Calculated properties

We ran GGA-PBE on Na2HCl [R-3m] and found that its hole mass (harmonic mean over directions) is 2.093 m_e, its shear modulus (Hill average) is 12.40 GPa, its Young's modulus (Hill average) is 31.27 GPa, its elastic constant C11 is 37.85 GPa and its elastic constant C12 is 16.26 GPa.